- WTiS2Se2 (Cm): PBE+D3(BJ) atomic volume 18.9 Å³ per atom
- In5PAs4 (I-4), -3% uniaxial strain along [100], other dimensions held: DFT (LDA) ΔE vs. the undeformed cell 7.666 meV atom⁻¹, uniaxial stress (+ tensile, − compressive) -2.948 GPa
- Ge$_2$SiN$_4$ (Cc): PBE0@PBE calculated smallest direct gap 4.801 eV
- TaNbC (P3m1): DFT-PBEsol atomic volume 13.7 Å³ per atom
- In$_4$GaAlSb$_6$ (Pm): PET-OMat-S (machine-learned potential) enthalpy of formation -0.11 eV per atom
- CoPt$_2$Ni (Pmmm), -3% biaxial strain parallel to (001): DFT-PBEsol largest Ni–ligand distance in the first coordination shell 2.741 angstrom, strain perpendicular to the (001) plane 2.694 %
- InGaO$_3$ (C2/m), external pressure of 16 GPa: mBJ directionally averaged hole effective mass (harmonic mean) 2.551 m₀
- CdSiO$_3$ (Pmn2$_1$), fixed ZnSiO$_3$ cell: DFT-PBE m$_e$* 0.44 m₀